DFT results

Compound  Symmetry  System  Theory  Remark  Result
Ge  -  Ti at an interstitial site, spin-polarized, total moment 2 μB at charge state +2 and 3 μB at charge state +1  r²SCAN  one charge would lose its carrier to a band; from an extrapolated curve; such barriers missed their lab check, and real ones can be far lower  classical barrier for electron capture at charge state +2 (configuration-coordinate diagram) 0.99 eV
GaN  -  Fe replacing Ga, spin-polarized, total moment 5 μB at charge state 0 and 4 μB at charge state -1  HISS  this level is far from its measurements; such barriers missed their lab check, and real ones can be far lower  classical barrier for electron capture at charge state 0 (configuration-coordinate diagram) 0.21 eV; non-radiative electron-capture barrier by Marcus theory, starting from charge state 0 0.19 eV; classical hole-capture energy barrier from the crossing of the configuration-coordinate curves, initial charge -1 1.88 eV; Marcus activation energy for hole capture by the defect in charge state -1 1.87 eV
alpha-quartz O2Si  -  vacancy on the O sublattice neighboring a vacancy on the Si sublattice, spin-polarized, total moment 1 μB at charge state -1 and 0 μB at charge state -2  r²SCAN  it has rearranged away from the named sites; such barriers missed their lab check, and real ones can be far lower  classical barrier for electron capture at charge state -1 (configuration-coordinate diagram) 0.90 eV; non-radiative electron-capture barrier by Marcus theory, starting from charge state -1 1.14 eV; Marcus activation energy for hole capture by the defect in charge state -2 0.70 eV
o-HfO2  Pca2_1, orthorhombic  H at an interstitial site, spin magnetic moments of 1 and 0 μB in charge states 0 and -1, respectively, metastable in charge state 0  HISS  one charge is never the lowest (negative U); such barriers missed their lab check, and real ones can be far lower  classical barrier for electron capture at charge state 0 (configuration-coordinate diagram) 0.15 eV; non-radiative electron-capture barrier by Marcus theory, starting from charge state 0 0.25 eV; Marcus activation energy for hole capture by the defect in charge state -1 0.08 eV
β-N4Si3  -  Rh at an interstitial site, spin-polarized, total moment 2 μB at charge state +1 and 1 μB at charge state 0  HISS  from an extrapolated curve; such barriers missed their lab check, and real ones can be far lower  classical barrier for electron capture at charge state +1 (configuration-coordinate diagram) 1.42 eV
beta-Ga2O3  C2/m  As on O's site, on the O site with 4 Ga neighbours at a mean 2.01 Å, net spin 0 μB at charge +5 and 1 μB at charge +4  HISS  it has rearranged away from the named sites; the same atoms are lower as another defect; one charge is never the lowest (negative U); an unsure charge correction; from an extrapolated curve; such barriers missed their lab check, and real ones can be far lower  classical barrier for electron capture at charge state +5 (configuration-coordinate diagram) 0.02 eV; non-radiative electron-capture barrier by Marcus theory, starting from charge state +5 0.01 eV
4H-CSi  -  O at an interstitial site, spin magnetic moments of 1 and 0 μB in charge states -1 and -2, respectively, metastable in charge state -1  r²SCAN  one charge is never the lowest (negative U); the carrier changes its orbital on the way; such barriers missed their lab check, and real ones can be far lower  classical barrier for electron capture at charge state -1 (configuration-coordinate diagram) 0.37 eV
HfZrO4  Pc  vacancy of Zr, net spin 0 μB at charge -2 and 1 μB at charge -3, in a metastable form at charge -2  DD-r2SCAN  a lower electronic state was found; one charge is never the lowest (negative U); the host also self-traps holes; such barriers missed their lab check, and real ones can be far lower  classical hole-capture energy barrier from the crossing of the configuration-coordinate curves, initial charge -3 0.13 eV
Si  -  Co at an interstitial site, spin-polarized, total moment 2 μB at charge state +1 and 1 μB at charge state 0  r²SCAN  the spin is unsure; from an extrapolated curve; such barriers missed their lab check, and real ones can be far lower  classical barrier for electron capture at charge state +1 (configuration-coordinate diagram) 0.24 eV
m-O2Zr  -  Al replacing Zr, spin-polarized, total moment 2 μB at charge state +1 and 1 μB at charge state 0  HISS  the same atoms are lower as another defect; the host also self-traps holes; such barriers missed their lab check, and real ones can be far lower  classical hole-capture energy barrier from the crossing of the configuration-coordinate curves, initial charge 0 0.01 eV; Marcus activation energy for hole capture by the defect in charge state 0 0.02 eV
monoclinic GaInO4Zn  P2/m, monoclinic  H at an interstitial site neighboring an O self-interstitial, cation-ordered cell, M = 0 μB at charge +1, M = 1 μB at charge 0, metastable structure in charge state +1  r²SCAN  one charge is never the lowest (negative U); one vibration describes it poorly; from an extrapolated curve; such barriers missed their lab check, and real ones can be far lower  classical barrier for electron capture at charge state +1 (configuration-coordinate diagram) 1.05 eV; non-radiative electron-capture barrier by Marcus theory, starting from charge state +1 0.34 eV; classical hole-capture energy barrier from the crossing of the configuration-coordinate curves, initial charge 0 0.81 eV; Marcus activation energy for hole capture by the defect in charge state 0 0.23 eV
alpha-Al2O3  -  Br replacing O, spin-polarized, total moment 1 μB at charge state 0 and 0 μB at charge state -1  HSE06  one charge is never the lowest (negative U); from an extrapolated curve; such barriers missed their lab check, and real ones can be far lower  classical barrier for electron capture at charge state 0 (configuration-coordinate diagram) 0.09 eV; non-radiative electron-capture barrier by Marcus theory, starting from charge state 0 0.10 eV
zinc-blende Si0.5Ge0.5  -  vacancy on the Si sublattice, ordered alloy, total magnetic moment 2 μB for q = -2 and 1 μB for q = -3  HSE06  the spin is unsure; such barriers missed their lab check, and real ones can be far lower  classical barrier for electron capture at charge state -2 (configuration-coordinate diagram) 0.02 eV; non-radiative electron-capture barrier by Marcus theory, starting from charge state -2 0.02 eV; Marcus activation energy for hole capture by the defect in charge state -3 1.65 eV
bixbyite In2O3  Ia-3, cubic  Bi replacing In, In sublattice position coordinated by 6 O atoms, mean separation 2.19 Å, total spin magnetization 0 μB (charge state +2), 1 μB (charge state +1), metastable state of the +2 defect  r²SCAN  from an extrapolated curve; such barriers missed their lab check, and real ones can be far lower  classical barrier for electron capture at charge state +2 (configuration-coordinate diagram) 0.00 eV; non-radiative electron-capture barrier by Marcus theory, starting from charge state +2 0.00 eV
tetragonal HfO4Si  I4_1/amd, tetragonal  P replacing Si, spin-polarized, total moment 1 μB at charge state -4 and 0 μB at charge state -5  r²SCAN  it has rearranged away from the named sites; one charge is never the lowest (negative U); an unsure charge correction; one vibration describes it poorly; such barriers missed their lab check, and real ones can be far lower  classical barrier for electron capture at charge state -4 (configuration-coordinate diagram) 0.65 eV; non-radiative electron-capture barrier by Marcus theory, starting from charge state -4 0.28 eV; Marcus activation energy for hole capture by the defect in charge state -5 2.29 eV
AlN  -  Cd replacing Al, spin-polarized, total moment 1 μB at charge state 0 and 0 μB at charge state -1  DD-r2SCAN  from an extrapolated curve; such barriers missed their lab check, and real ones can be far lower  classical hole-capture energy barrier from the crossing of the configuration-coordinate curves, initial charge -1 0.37 eV
OZn  -  Li replacing Zn, spin-polarized, total moment 1 μB at charge state 0 and 0 μB at charge state -1  HSE06  this level is far from its measurements; from an extrapolated curve; such barriers missed their lab check, and real ones can be far lower  classical hole-capture energy barrier from the crossing of the configuration-coordinate curves, initial charge -1 0.06 eV
diamond (C)  -  Cu at a substitutional site, spin-polarized, total moment 2 μB at charge state -1 and 1 μB at charge state -2  HSE06  the carrier changes its orbital on the way; from an extrapolated curve; such barriers missed their lab check, and real ones can be far lower  classical barrier for electron capture at charge state -1 (configuration-coordinate diagram) 2.11 eV
hexagonal La2O3  -  vacancy on the La sublattice, spin-polarized, total moment 1 μB at charge state -2 and 0 μB at charge state -3  HSE06  one charge is never the lowest (negative U); such barriers missed their lab check, and real ones can be far lower  classical barrier for electron capture at charge state -2 (configuration-coordinate diagram) 0.90 eV
sinoite (N2OSi2)  -  vacancy on the Si sublattice, spin magnetic moments of 0 and 1 μB in charge states 0 and -1, respectively, metastable in charge state 0  r²SCAN  a lower electronic state was found; one charge is never the lowest (negative U); the carrier changes its orbital on the way; from an extrapolated curve; such barriers missed their lab check, and real ones can be far lower  classical hole-capture energy barrier from the crossing of the configuration-coordinate curves, initial charge -1 0.05 eV